Computed values

Compound, Space group, Functional, Result
cubic CuIrTiMg, F-43m, r2SCAN meta-GGA, reflectivity (450 nm) 42 %; reflectivity (550 nm) 49 %; reflectivity (633 nm) 53 %; reflectivity (650 nm) 52 %
TlAgMg2S4, I-42m, HSE06 hybrid DFT, theoretical energy gap 2.0 eV
tetragonal IrHf4As, P4/mcc, r2SCAN meta-GGA, free-carrier plasma energy without interband screening 2.80 eV; minimum unscreened ħω_p over polarizations 2.12 eV; lowest volume plasmon energy Ep 16.33 eV; −Re(ε)/Im(ε) at a wavelength of 633 nm 0.07; αs (opaque sample) 44 %; luminous transmittance of a 10 nm thick film 28 %
tetragonal Ga2CoFe, P4/mmm, r2SCAN meta-GGA, bulk modulus B0 148 GPa
orthorhombic Au2AgPS4, I222, r2SCAN+rVV10 shifted to the HSE06 gap, refractive index along the a axis at 589 nm 2.88; refractive index nb at 589 nm 2.97; c-axis refractive index at 589 nm 2.67
Cm2Se2S, Cmcm, r2SCAN+rVV10, electric field gradient Vzz at Se -3.14 ×10²¹ V/m²; asymmetry parameter of the electric field gradient at Se 0.24; electric field gradient Vzz at S -2.03 ×10²¹ V/m²; asymmetry parameter of the electric field gradient at S 0.50; abs(CQ) for S 3.41 MHz; highest S NQR frequency 1.78 MHz
Rb3Cu8S6, C2/m, r2SCAN meta-GGA, partial DOS of Cu 3d states at EF per eV and Cu atom 0.34; partial DOS of S 3p states at EF per eV and S atom 0.48
hexagonal Co2Gd2Br, P-6m2, r2SCAN meta-GGA, reflectivity (450 nm) 45 %; reflectivity (550 nm) 43 %; reflectivity (633 nm) 42 %; reflectivity (650 nm) 41 %
monoclinic Zn2Pd2Mg7, C2/m, r2SCAN meta-GGA, V/N 18 Å3/atom
orthorhombic Zn2RhHf, Pmmn, r2SCAN meta-GGA, bandgap calculated with spin–orbit coupling (SOC) 0.00 eV
tetragonal LaOTeS2, P4/nmm, r2SCAN meta-GGA, partial DOS of La 5d states at EF per eV and La atom 0.011; partial DOS of La 4f states at EF per eV and La atom 0.004; partial DOS of O 2p states at EF per eV and O atom 0.006; partial DOS of Te 5s states at EF per eV and Te atom 0.017; partial DOS of Te 5p states at EF per eV and Te atom 0.40; partial DOS of S 3p states at EF per eV and S atom 0.14
orthorhombic PtV12Ge3, Pmmm, r2SCAN meta-GGA, N(EF) including spin-orbit coupling 1.02 per eV per atom